Calculated properties

At the PET-MAD-S 1.6 (machine-learned potential) level, Sc2Pd2Ga [Immm] shows a formation energy of -0.9 eV atom⁻¹.

At the WC level, Ba2SrAu6 [P6/mmm] (remark: doubtful: it includes the strain energy of another functional's geometry) shows a formation energy of -0.7 eV atom⁻¹.

According to r²SCAN, Sc3ZnN [Imma] has a formation energy of -1.1 eV atom⁻¹.

According to r²SCAN, La18Ir3CoNi2 [P-1] has a formation energy of -0.3 eV atom⁻¹.

According to HSE06, SrCo2N2 [I4/mcm] has a formation energy of 0.0 eV atom⁻¹.

At the PET-OMat-S (machine-learned potential) level, RuCo4Al2Si3 [Amm2] shows a formation energy of -0.6 eV atom⁻¹.

According to r2SCAN+D3(BJ)-ATM, Sr2Pd [I4/mcm] has a formation energy of -0.4 eV atom⁻¹.

At the SG4 level, a free-standing 2D crystal of Mo3S2Se3Te [Cm] (thickness 1 layer) (remark: doubtful: it includes the strain energy of another functional's geometry) shows a formation energy of -0.7 eV atom⁻¹.

According to LDA, ScIrAl2 [Cmcm] (remark: doubtful: it includes the strain energy of another functional's geometry) has a formation energy of -0.8 eV atom⁻¹.

In experiments on Ce2S3 (phase not stated), the formation enthalpy is -298.7 kcal/mol (298 K). According to PBEsol, Ce2S3 [Pnma] has a formation energy of -2.0 eV atom⁻¹.

At the HSE06 level, RhCo3 [Pm-3m] (remark: doubtful: it includes the strain energy of another functional's geometry) shows a formation energy of -0.2 eV atom⁻¹.

At the PBEsol level, TiCuGa [P-62m] shows a formation energy of -0.3 eV atom⁻¹.

According to BLYP, MgGaAlO4 [Imma] (remark: doubtful: it includes the strain energy of another functional's geometry) has a formation energy of -2.6 eV atom⁻¹.

At the r²SCAN level, Sc3GaAl2N6 [Cm] shows a formation energy of -1.6 eV atom⁻¹.

According to rev-vdW-DF2, Ga6S6Te2Se [C2/m] has a formation energy of -0.5 eV atom⁻¹.

According to MS1, Y6Lu2O [Fm-3m] has a formation energy of -0.6 eV atom⁻¹.